First-principles data

Crystal, Theory, Remark, Result
surface decomposition of SiIOH* to SiOH* + I* on the Si termination of Mo3Si(110), rev-vdW-DF2, this method missed its lab check, transition-state energy relative to the adsorbed reactant 0.14 eV
SiHF3(a) → SiHF2(a) + F(a) on NiSi(111)-Ni/Si, RPBE//rev-vdW-DF2, -, transition-state energy relative to the adsorbed reactant 1.07 eV; E_TS relative to the gas-phase reactant 1.16 eV